DFT results

## GeMoSc(101) [#62]
r2SCAN meta-GGA results
surface energy σ: 1.8 J/m2

## Y2Pd5Si2 [P4/mmm], (113) surface
r2SCAN meta-GGA results
surface energy σ: 1.4 J/m2

## hexagonal Sb2Te [#164]
r2SCAN+D4 results
magnetic moment: 0.0 μ_B/atom

## CoGe2Th(131) [#63], NM calculation
r2SCAN meta-GGA results
workfunction: 4.0 eV

## B3CN2Rb2Sr(001) [#5]
r2SCAN+rVV10 results
workfunction: 2.5 eV

## Li2UW2O10 [P-1]
r2SCAN meta-GGA results
E_f: -2.6 eV/atom

## H8K2Zn3 [#14]
r2SCAN meta-GGA results
atomic volume: 15 Å³ per atom

## AuCa5Pd2 [#140], H interstitial (H_i)
r2SCAN meta-GGA results
interstitial hydrogen binding energy: 0.70 eV
V(host + one H atom) − V(host): -3.5 Å^3
change in total magnetic moment of the cell on adding one H atom: 0.00 μ_B

## Ta5Nb3C4 [P21/m]
r2SCAN meta-GGA results
magnetic moment: 0.0 μ_B/atom

## NbV3O10 [P-4m2], F on O's site
the study of a defect in HSE06 (in r2SCAN+rVV10's lattice) results
depth of the deepest CTL from the closest band edge (HSE06 hybrid functional): 0.46 eV
E_C − E_D of the dopant (HSE06): 0.46 eV

## zincblende GeSi [#216]
HSE06 hybrid DFT results
theoretical smallest valence-to-conduction band separation at the same k-point: 2.50 eV
theoretical SOC-corrected band gap: 1.04 eV
ρ_calc: 3.91 g/cc
E_hull (compound itself excluded from the hull): 18 meV/atom
observed: Si0.5Ge0.5 (alloy, amorphous): optical gap 1.43 eV (film, hydrogenated a-Si,Ge:H, about 50 at.% Ge, magnetron sputtered, Tauc plot)

## BBiHf7O32Si7(010) [#25]
HSE06, as a correction to r2SCAN+rVV10 results
ionisation potential at the HSE06 level: 8.81 eV
depth of the HSE06 conduction band edge below the vacuum level at the most stable surface: 6.39 eV

## O9Te4 [#148]
r2SCAN+rVV10 results
magnetic moment: 0.0 μ_B/atom

## Cu26Na3 [#11]
r2SCAN+rVV10 results
E_f: 0.0 eV/atom

## Au5Cu7 [#12]
r2SCAN-L results
atomic volume: 14 Å³ per atom

## Ni2ReTe6 [#162]
DFT-LDA results
atomic volume: 22 Å³ per atom